Computed values

1. B3NP2 in P3m1, uniaxially strained by +1.5% along [11-20]: PET-OMAD-S (machine-learned potential) volume 9.8 Å³/atom
2. GeSc2Se2Te2 in Imm2, at 4 gigapascals: PBE volume 24.9 Å³/atom
3. GeHfO8Zr2 in P-4m2: PBE (remark: doubtful: it includes the strain energy of another functional's geometry) formation energy -2.84 eV/atom
4. AlGaSc2Se6 in R3: PBEsol density 4.827 g/cm³, mean distance to the nearest neighbour 2.572 Å, lattice constant a 6.511 Å, lattice constant c 18.56 Å, mean distance from the Se site to its 4 nearest neighbours 2.633 Å
5. GeSSe, two-dimensional crystal, biaxially strained in plane by +1.5%: PBE+D3(BJ) calculated smallest direct gap 0.718 eV
6. OPb2Te in P-4m2: rev-vdW-DF2 density 8.801 g/cm³, mean distance to the nearest neighbour 2.933 Å, lattice constant a 5.050 Å, lattice constant c 4.129 Å, mean distance from the Te site to its 4 nearest neighbours 2.933 Å
7. Pt in Fm-3m: PBEsol bulk modulus 290 GPa [experiment: bulk modulus = 277 GPa (isothermal)]
8. TaV2W3 in Cmmm, uniaxially strained by +0.75% along [100]: LDA density of states within about 0.2 eV of the Fermi level 0.758 states/eV per atom, energy relative to the unstrained cell 0.622 meV/atom, uniaxial stress, positive in tension 1.923 GPa
9. CaPd5Se in P4/mmm: MACE-MPA-0 (machine-learned potential) lowest optical phonon at the zone centre (negative if imaginary) 77.12 cm⁻¹
10. Ba3HfO9Sn2 in P4/mmm: SevenNet-l3i5 (machine-learned potential) shear modulus (Hill average) 93.15 GPa, Young's modulus (Hill average) 230.3 GPa, Poisson's ratio (Hill average) 0.236, longitudinal speed of sound in a polycrystal 6.079 km/s, transverse speed of sound in a polycrystal 3.572 km/s, elastic Debye temperature 480.8 K
11. Cd5S4Te in I-4m2: r2SCAN (remark: doubtful) hole mass (harmonic mean over directions) 0.577 m_e
12. BrClK2 in P4/mmm, at 4.5 gigapascals: PBE+D3 hole mass (harmonic mean over directions) 1.157 m_e
13. Fe3Ir2Co3Ga2 in P4mm: PBE volume 12.6 Å³/atom
14. InSSbTe2 in Pm: r2SCAN (remark: doubtful: it includes the strain energy of another functional's geometry) formation energy -0.29 eV/atom
15. HTa2 in C2/m, constrained to the V2H lattice: optB88-vdW calculated band gap 0.00 eV
16. BiLi3O4 in Pmn21: r2SCAN hole mass (harmonic mean over directions) 1.192 m_e
17. HgS2Se2Zn3 in P3m1: PBE+D3 (remark: doubtful: the gap is so narrow that the bands may be inverted) hole mass (harmonic mean over directions) 0.169 m_e
18. NbO4Ta in Cmmm, at 2.5 gigapascals: PBE volume 11.9 Å³/atom
19. NbSiC2 in P3m1: PBE (remark: doubtful: the average over energy may be far from the value at the Fermi level itself, and can even change the other way) density of states within about 0.4 eV of the Fermi level 0.325 states/eV per atom
20. Ge6Si5Zr in P3m1: PET-MAD-S 1.6 (machine-learned potential) volume 22.5 Å³/atom
21. Fe6Si6Zr in Cmmm, uniaxially strained by +2.25% along [1-100]: PBE (remark: doubtful) magnetic moment 0.00 μB/atom
22. F4NaP in R-3m: r2SCAN hole mass (harmonic mean over directions) 3.301 m_e
23. GaIn3SSe3 in P3m1: PBE+D3(BJ) volume 27.3 Å³/atom
24. Ga2InO6Y in P-3m1, +1.5% (0001) biaxial strain: LAK electron effective mass 0.34 m_e